GLLB-SC predicts that Ca4NSbBr2 (I-4m2) (at p = 4 GPa) has a computed band-gap energy of 2.89 eV.